First-principles data

- Te8I (space group P1), middle pair: rev-vdW-DF2 (remark: doubtful: the cells may differ in a second way, such as a distortion that only some of them made, so their differences needn't come from the stated change) pairwise interaction energy ΔE_int (positive = repulsive) -0.357 eV
- (112̄0) CuPt-ordered GaAs₀.₅Sb₀.₅ surface (space group R3m), film 8.3 angstroms in thickness: PBEsol valence band maximum below the vacuum level 4.8 eV